| Crystal | System | Functional | Remark | Nearest surface Al distance from adsorbate Ru [Å] | Nearest surface Al distance from adsorbate O [Å] | Ru–O bond length in the adsorbate [Å] |
|---|---|---|---|---|---|---|
| RuO adsorbed on Al-terminated RuAl(100) precovered with 20.5 O per nm² | 1.07 nm² cell | rev-vdW-DF2 | the surface itself rearranges; the layer rearranges into a higher form than its reference, and a lower one may exist; the layer has a lower arrangement that the search missed; may include a further rebuilding of the surface | 2.43 | 1.77 | 2.05 |